Calculated properties

When LaB₄C₄ (P6̄m2) (biaxially strained by +1.2% in the (0001) plane) is calculated with MS1, the DOS near EF (about ±0.2 eV) is 0.404 states/eV per atom, the energy relative to the unstrained structure is 6.549 meV atom⁻¹ and the half-trace of the in-plane stress tensor (compression negative) is 6.245 GPa.
We ran r2SCAN+rVV10 on ThSi2-type yttrium disilicide and found that its DOS near EF (about ±0.2 eV) is 0.405 states/eV per atom.
We ran r2SCAN on CsZrI₃ (P6₃/mmc) and found that its DOS near EF (about ±0.2 eV) is 0.592 states/eV per atom.
We ran r2SCAN on Nb4CN3 (Cmmm) and found that its DOS near EF (about ±0.2 eV) is 0.375 states/eV per atom.
When Hf₅MoNi₄ (P4/mmm) (at the lattice parameters of Hf₅MoRu₄) is calculated with HSE06, the DOS near EF (about ±0.2 eV) is 0.668 states/eV per atom.
We ran HSE06 on Fe₃Au₂ (P4/mmm) and found that its DOS near EF (about ±0.2 eV) is 0.393 states/eV per atom, its degree of spin polarisation around EF is -39.31 % and its largest single-site spin moment (m_max) is 3.485 μB.
We ran SG4 on Ti5Fe4Au (P4/mmm) and found that its DOS near EF (about ±0.2 eV) is 0.499 states/eV per atom.
When NbW₈ (I4/mmm) (biaxially strained by +1.5% in the (001) plane) is calculated with r2SCAN, the DOS near EF (about ±0.2 eV) is 0.369 states/eV per atom, the energy relative to the unstrained structure is 12.11 meV atom⁻¹ and the half-trace of the in-plane stress tensor (compression negative) is 8.044 GPa.
We ran HSEsol on V2PdCu (P4/mmm) and found that its DOS near EF (about ±0.2 eV) is 0.568 states/eV per atom, its Fermi velocity averaged over the Fermi surface is 4.411 10⁵ m/s, its polycrystalline shear modulus in the Voigt-Reuss-Hill approximation is 78.64 GPa, its VRH Young's modulus is 210.4 GPa, its C11 is 271.0 GPa and its C12 is 239.8 GPa.
When 4H-Ag (P63/mmc) (-3% uniaxial strain along [0001]) is calculated with PBEsol, the DOS near EF (about ±0.2 eV) is 0.271 states/eV per atom and the Fermi velocity averaged over the Fermi surface is 13.54 10⁵ m/s.
When TaCuSi (P6₃/mmc) (at the lattice parameters of HfCuSi) is calculated with r2SCAN, the DOS near EF (about ±0.2 eV) is 0.354 states/eV per atom, the polycrystalline shear modulus in the Voigt-Reuss-Hill approximation is 65.35 GPa, the VRH Young's modulus is 169.3 GPa, the C11 is 232.2 GPa, the C12 is 94.36 GPa and the C13 is 109.3 GPa.
We ran revTPSS on NiCu (Pm3̄m) (at the lattice parameters of IrCu) and found that its DOS near EF (about ±0.2 eV) is 1.688 states/eV per atom, its Fermi velocity averaged over the Fermi surface is 1.756 10⁵ m/s, its degree of spin polarisation around EF is -63.98 % and its largest single-site spin moment (m_max) is 0.251 μB.
When Sc₂Zn (I4/mmm) (at the lattice parameters of Sc₂Ag) is calculated with AM05, the DOS near EF (about ±0.2 eV) is 1.423 states/eV per atom and the Fermi velocity averaged over the Fermi surface is 1.913 10⁵ m/s.
When dititanium oxide (P4₂/mnm) (at the lattice parameters of Zr₂O) is calculated with HISS, the DOS near EF (about ±0.2 eV) is 0.609 states/eV per atom.
When InGa₂AlP₂N₂ (P2) (uniaxial [010] strain of -2%) is calculated with PBEsol, the DOS near EF (about ±0.2 eV) is 0.064 states/eV per atom, the energy relative to the unstrained structure is 1.745 meV atom⁻¹ and the uniaxial stress (+ tensile, − compressive) is -1.659 GPa.
We ran BLYP on BaNiGe₂ (R3̄m) and found that its DOS near EF (about ±0.2 eV) is 0.439 states/eV per atom and its Fermi velocity averaged over the Fermi surface is 5.088 10⁵ m/s.
When AlYCu₂ (Fm3̄m) (at the lattice parameters of AlYAg₂) is calculated with OFR2, the DOS near EF (about ±0.2 eV) is 0.447 states/eV per atom and the Fermi velocity averaged over the Fermi surface is 6.090 10⁵ m/s.
When NiPt₂Cu₃ (Pmmm) is calculated with HSEsol, the DOS near EF (about ±0.2 eV) is 0.325 states/eV per atom, the degree of spin polarisation around EF is -30.57 % and the largest single-site spin moment (m_max) is 1.262 μB.
When Ca₂Ir₄InGe₃ (P4̄m2) (-3.6% [001] uniaxial strain, lateral dimensions fixed) is calculated with r2SCAN (remark: doubtful), the DOS near EF (about ±0.2 eV) is 0.406 states/eV per atom and the energy relative to the unstrained structure is 15.98 meV atom⁻¹.
When NbZr₂SiC₄ (P3m1) is calculated with LDA, the DOS near EF (about ±0.2 eV) is 0.389 states/eV per atom.
When Sr₂CrO₃H (Immm) is calculated with PBEsol (remark: not the ground state), the DOS near EF (about ±0.2 eV) is 0.209 states/eV per atom, the degree of spin polarisation around EF is 98.15 %, the polycrystalline shear modulus in the Voigt-Reuss-Hill approximation is 72.87 GPa, the VRH Young's modulus is 182.1 GPa, the largest single-site spin moment (m_max) is 2.256 μB and the isotropic Poisson ratio (VRH) is 0.249.
We ran PBEsol on PtPdIn₄ (P4/mmm) (at the lattice parameters of PtPdSn₄) and found that its DOS near EF (about ±0.2 eV) is 0.410 states/eV per atom.
When LuPdSn2 (P4/nmm) is calculated with WC, the DOS near EF (about ±0.2 eV) is 0.509 states/eV per atom.
When Fe₂Pt (P3̄m1) is calculated with PBEsol+SOC, the DOS near EF (about ±0.2 eV) is 1.228 states/eV per atom, the largest single-site spin moment (m_max) is 2.810 μB and the maximum magnitude of the site-projected orbital moment is 0.101 μB.